DFT results

Task: estimate the r2SCAN result for monoclinic ordered BaZn₀.₂₅Cd₀.₇₅OS (space group Cm) (remark: doubtful: it includes the strain energy of another functional's geometry).
Answer: ΔE_mix vs. P63mc BaCdOS and P63mc BaZnOS 1.105 meV/atom